asymmetric 41.0° grain boundary (1 -11 7)/(3 -3 1) (Σ57) in fcc Ir / r²SCAN + Landauer transport (remark: this method missed its lab check) / resistance-area product 0.628 fΩ m² / average reflection probability R for electrons incident from the (1 -11 7) grain 56.4 % / average reflection probability R for electrons incident from the (3 -3 1) grain 55.4 % / specific Landauer conductance (per unit area) 0.8904 ×10¹⁵ S/m²